DFT results

1. Mg6K3Cs4F19 (I4/mmm, No. 139): r2SCAN+rVV10 density 4.20 g/cm³, energy above the lowest-energy combination of other phases 19 meV/atom, cohesive energy 4.59 eV per atom
2. NiZnPb2O6 (R3, No. 146): r2SCAN+U density 8.68 g/cm³, energy above the lowest-energy combination of other phases 42 meV/atom
3. Mo2ZnO7 (P21/c, No. 14): DFT-r2SCAN density 3.92 g/cm³, energy above the lowest-energy combination of other phases 20 meV/atom, cohesive energy 5.26 eV per atom
4. ScH2Cl (P-3m1, No. 164): DFT-r2SCAN density 2.76 g/cm³, energy above the lowest-energy combination of other phases -17 meV/atom, cohesive energy 3.74 eV per atom
5. ZnV (Cmme, No. 67): DFT-r2SCAN density 7.15 g/cm³, energy above the lowest-energy combination of other phases 23 meV/atom, cohesive energy 3.12 eV per atom, density of states at the Fermi level 0.49 per eV per atom
6. CoScTe (F-43m): DFT-r2SCAN density 7.05 g/cm³, energy above the lowest-energy combination of other phases 148 meV/atom, cohesive energy 4.45 eV per atom
7. cubic pyrochlore Ti2Bi2O7: r2SCAN+U density 7.54 g/cm³, energy above the lowest-energy combination of other phases 48 meV/atom
8. Ga16Co15Lu (Fm-3m, No. 225): DFT-r2SCAN density 9.26 g/cm³, cohesive energy 3.92 eV per atom, density of states at the Fermi level 0.189 per eV per atom
9. TbYSb2 (P4/mmm): r2SCAN+rVV10 density 6.88 g/cm³, energy above the lowest-energy combination of other phases 0 meV/atom, density of states at the Fermi level 0.11 per eV per atom
10. Nb8Ba7K8PoS32 (P1, No. 1): DFT-r2SCAN density 3.22 g/cm³, energy above the lowest-energy combination of other phases 21 meV/atom, cohesive energy 4.60 eV per atom
11. WTeSe (Pnma, No. 62): r2SCAN+rVV10 density 9.15 g/cm³, energy above the lowest-energy combination of other phases 35 meV/atom, cohesive energy 4.84 eV per atom
12. PbFe7(SO4)8(OH)7·H2O (P1, No. 1): r2SCAN+U+rVV10 density 3.60 g/cm³, energy above the lowest-energy combination of other phases 23 meV/atom